[DFT-LDA] tantalum hemicarbide (Ta2C), (10-10)-oriented film, approx. thickness 8 Å, Nb instead of the outermost Ta: calculated electronic band gap = 0.00 eV
[PET-OMat-S (machine-learned potential)] monoclinic HfTa2Mo2WC6 (Pm, No. 6): enthalpy of formation = -0.32 eV/atom